Calculated properties

crystal & system & functional & remark & result \\
\hline
single Sn-for-Si substitution 2.1 Å under the terminating Sc plane of ScSi(010) & axes c < a < b & rev-vdW-DF2 & this method missed its lab check on pure metals & energy to substitute tin for silicon, with solid α-tin and solid silicon as reservoirs 0.90 eV \\
O-site N with added F close to the a-HfO2/a-In2O3 interface & 2.3 Å into the amorphous In2O3 from interface 1 & HISS & one site in one model; a metastable level in HSE06; includes a wider rearrangement of the stack; its depth differs with its charge; the same calculation in HSE06 missed its lab check & +5/+4 trap level above the valence band edge of amorphous In2O3 1.03 eV \\
bare β-Si3N4 (0001) surface & C atom (in C11H22HfN3; bonded to H, 2 C and Hf; one of 4 alike) of reacted HfCp(NMe2)3 (split into C11H22HfN3 (on N and Si) and H (on N)), coverage 0.67 per nm² & r2SCAN ΔSCF on r2SCAN+rVV10 geometries & its lab check passed, but had no case like this; the surface is metastable, as it has a lower form; other products may be lower & EB(C 1s) (adsorbate-free surface E_vac = 0, calibrated to one experimental line) 290.26 eV \\
lone cobalt atom on copper (100) carrying 25% of a monolayer of sulfur & - & transition-state theory on r2SCAN+rVV10 & not checked against measurements; the added element's arrangement is assumed & hopping rate per path in the easiest direction at 25 °C 0.0046 s⁻¹; hopping rate per path in the easiest direction at 100 °C 5.0 s⁻¹; hopping rate per path in the easiest direction at 250 °C 15000 s⁻¹; hopping rate per path in the easiest direction at 400 °C 1.2e+06 s⁻¹ \\
BaTiO3-based perovskite alloy with 2 Y on the Ba sublattice and 2 Al on the Ti sublattice per 8 formula units & one quasi-random cell, stress-free, space group Cm, pseudocubic axes a ≤ b ≤ c, single domain at 0 K and fixed strain & GGA-PBEsol & the same calculation in r2SCAN+rVV10 missed its lab check; the cell is polar, so this may be a frozen ferroelectric's response; its symmetry isn't settled & minimum principal static relative permittivity 30.6; intermediate principal static dielectric constant 85.2; largest principal static dielectric constant 89.4 \\
reaction SiCl3OCH(CH3)2* → CH3CH(CH3)O* + SiCl3* on Si/Ti-terminated C54-TiSi2(131) (axes a < b < c) & - & rev-vdW-DF2 & this method missed its lab check; the path may rise further; a lower path, on which other bonds change too, may exist; only an estimate, as no saddle converged; further bonds break past the saddle & reaction barrier measured from the adsorbed reactant 0.86 eV; transition-state energy referenced to the vapor-phase reactant -0.33 eV \\
ZrO2/SiO2/Si(001) & O atom (bonded to 2 Si at 1.67 to 1.68 Å with an angle of 168°; 1.7 Å from the defect's centre; 2.5 Å into the amorphous SiO2 from the Si/SiO2 interface at the channel's upper face) at interstitial H (charge +1; 1.0 Å into the amorphous SiO2 from the Si/SiO2 interface at the channel's upper face) in a stack & r2SCAN ΔSCF on HSE06 geometries & atoms' shifts narrowly missed their lab check; one small model of the interface & defect-induced shift in the O 1s binding energy of the same atom 0.83 eV \\
gaseous ZrF4(AsH3) & name: (arsine)tetrafluorozirconium & G0W0@ωB97X-D3(BJ)//ωB97X-D3(BJ) & not checked against measurements & EB of occupied level 1 (numbered from the HOMO, degenerate levels grouped) 11.6 eV; EB of occupied level 2 (numbered from the HOMO, degenerate levels grouped) 14.4 eV; EB of occupied level 3 (numbered from the HOMO, degenerate levels grouped) 14.7 eV; EB of occupied level 4 (numbered from the HOMO, degenerate levels grouped) 15.3 eV; EB of occupied level 5 (numbered from the HOMO, degenerate levels grouped) 15.7 eV; EB of occupied level 6 (numbered from the HOMO, degenerate levels grouped) 15.9 eV \\
bond-breaking step MoO2Cl2* → MoO2Cl* + Cl* on boron-precovered molybdenum (321), 16.2 B nm⁻² & 1.11 nm² cell & r2SCAN+rVV10//rev-vdW-DF2 & the same calculation in rev-vdW-DF2 missed its lab check on clean surfaces' barriers; the barrier may be far too high, as the path may not begin at the reactant's lowest pose; the search may have missed a lower arrangement of the layer & transition-state energy referenced to the vapor-phase reactant -2.85 eV \\
wurtzite AlN in which Mg replaces 12.5% of the cations and 4.17% of the N sites are left vacant for charge compensation & stress-free, one quasi-random Al42Mg6N46 cell, lowest unconstrained path found for polarization reversal in 48 formula units & HSE06 on r2SCAN+rVV10 geometries & - & calculated Eg (at the transition state) 1.73 eV \\
vacancy-compensated Sr-doped Pca2₁ Hf0.5Zr0.5O2, Sr on 6.25% of cation sites and vacancies on 3.12% of O sites & (001) film at -2% biaxial strain, one quasi-random Hf15Zr15Sr2O62 cell, uniform polarization reversal with oxygen crossing the cation planes, through Pbcm & r2SCAN+rVV10 & not checked against measurements & activation barrier for ferroelectric switching 118.1 meV per formula unit; energy of the switched state referenced to the as-built state, dopants staying on the same sites 0.2 meV per formula unit; spontaneous polarization Ps (half the switched charge along c) 60.7 μC/cm2 \\
a-Ga-Zn-O (cation ratio Ga:Zn = 1:5) & Zn atom (bonded to 4 O; 3.74 Å from the defect) at an O vacancy with one H 2.1 Å away (charge -1; as H on metal; the missing O was bonded to 1 Ga and 2 Zn; the metals nearest to the vacant site are Ga at 1.4 Å, Zn at 1.7 Å, Zn at 1.7 Å, Zn at 2.9 Å and Ga at 3.2 Å) & LAK on r2SCAN geometries & such values missed their lab check; a learned potential made the glass; metals trap two of the electrons, and in HSE06 such forms are almost never as stable as charge +1 & ⁶⁷Zn NMR quadrupolar coupling parameter C_Q 32.0 MHz \\